Computed values

crystal	symmetry	theory	bulk modulus K [GPa]
Cu2Ge2MgSr	P-3m1, No. 164	DFT (PBEsol)	71
AsGeTa	P3_212, No. 153	DFT (r2SCAN)	155